crystal & space group & case & method & result \\
\hline
fcc Ca & Fm-3m & -3% uniaxial strain along [001] & PBEsol & density of states within about 0.2 eV of the Fermi level 1.306 states/eV per atom \\
rutile-type WO₂ & - & - & PBE & density of states within about 0.2 eV of the Fermi level 0.265 states/eV per atom \\
Ag3Sb & Pmm2 & - & PBEsol & density of states within about 0.2 eV of the Fermi level 0.278 states/eV per atom; mean Fermi velocity 9.293 10⁵ m/s \\
trigonal SnSeTe & #164 & same cell size and shape as WSeTe & LDA & density of states within about 0.2 eV of the Fermi level 0.579 states/eV per atom \\
trigonal CaRe₂PAs & #156 & under 4 GPa pressure & LDA & density of states within about 0.2 eV of the Fermi level 0.500 states/eV per atom \\
tetragonal TaNbCo₆ & #123 & (100) in-plane biaxial strain of +2.4%, no out-of-plane cell relaxation & LDA & density of states within about 0.2 eV of the Fermi level 1.097 states/eV per atom; energy relative to the unstrained cell 26.30 meV/atom; mean in-plane stress, positive in tension 14.07 GPa \\
rhombohedral SrHfNi₂Sb₂ & #160 & +1% axial strain in the [11̄00] direction & PBEsol & density of states within about 0.2 eV of the Fermi level 0.207 states/eV per atom; energy relative to the unstrained cell 0.747 meV/atom; uniaxial stress, positive in tension 1.251 GPa \\
Ta2Si3C2Ge3 & Imm2 & - & PBE & density of states within about 0.2 eV of the Fermi level 0.395 states/eV per atom \\
rhombohedral CoNi₃Si₄ & #146 & (0001) plane strained biaxially by +1% & LDA & density of states within about 0.2 eV of the Fermi level 0.328 states/eV per atom \\
monoclinic W₂NbCN₂ & #6 & - & LDA & density of states within about 0.2 eV of the Fermi level 0.353 states/eV per atom \\
InAlO2 & P4/mmm & - & vdW-DF-cx & density of states within about 0.2 eV of the Fermi level 0.225 states/eV per atom; mean Fermi velocity 3.557 10⁵ m/s \\
orthorhombic RuIrO₄ & #65 & - & LDA (VWN) & density of states within about 0.2 eV of the Fermi level 0.470 states/eV per atom \\